With r²SCAN+rVV10, we obtain for C6H6N2OS2 (space group P21) an energy of formation of -0.07 eV/atom.